Computed values

The adsorbed product of the step O-Ni(C5H5)* + H2S → O-Ni(SH)* + CpH (earlier: NiCp2 binds at O-H and loses Cp as CpH) on silanol-terminated SiO2 (α-cristobalite, (101) face) with 4.9 single ≡Si–OH sites per nm² (θ = 0.61 nm⁻²) was studied in r2SCAN on r2SCAN+rVV10 geometries (remark: the product may have lower forms), where its shift of the vacuum level by the adsorbate (relative to the adsorbate-free surface) equals -0.18 eV.